Simulation summary

With PBEsol, we obtain for the (110) face of tetragonal Sc5MnCu4 (space group No. 123) (9.0-Å-thick slab) a density of states within about 0.2 eV of the Fermi level of 0.959 states/eV per atom, a spin polarisation near the Fermi level of -10.67 % and a largest spin moment on one atom of 2.702 μB.
Calculations on a neutral vacant N site in hexagonal Zr4InGeN2 (space group No. 187) (supercell of 32 atoms) with HSE06 yield a density of states within about 0.4 eV of the Fermi level of 0.401 states/eV per atom.
With SOGGA, we obtain for the (110) face of monoclinic SrV3O8 (space group No. 12) (4.7-Å-thick slab) an ionization potential of 5.45 eV.
Calculations on SrCa2YPd (space group P2/m) with HSE06 yield a density of states within about 0.4 eV of the Fermi level of 0.731 states/eV per atom.
Calculations on the (11-20) face of rhombohedral LaNiSi2 (space group No. 166) (7.8-Å-thick slab) with PBEsol yield a work function of 3.68 eV.
With MACE-MPA-0 (machine-learned potential), we obtain for orthorhombic Ca2ZnO3 (space group No. 71) a volume of 12.8 Å³ per atom.
Calculations on the (10-10) surface of Y4Ag2ZnAl (space group R-3m) (5.8 Å film) with r2SCAN yield a work function of 3.40 eV.
With r2SCAN, we obtain for the (010) face of monoclinic BaPtAuBiSb (space group No. 11) (9.6-Å-thick slab) a work function of 3.71 eV.
Calculations on a neutral Si-on-Ga antisite defect in orthorhombic SrCaGaSi (space group No. 38) (supercell of 28 atoms) with HSE06 yield a density of states within about 0.4 eV of the Fermi level of 0.264 states/eV per atom.
Calculations on the (11-20) surface of MnFeNi2 (space group R3m) (6.1 Å film) with MEAM (force field) yield a surface energy of 1.95 J/m².
Calculations on a 2D form of AgP2VS6 with PBEsol+SOC (remark: not the ground state) yield a largest spin moment on one atom of 1.837 μB and a largest orbital moment on one atom, in size of 0.053 μB.
Calculations on a neutral vacant In site (site 3 of 5) in triclinic In5GaNAs5 (space group No. 1) (supercell of 24 atoms) with PBEsol yield a computed gap between filled and empty levels of 0.000 eV.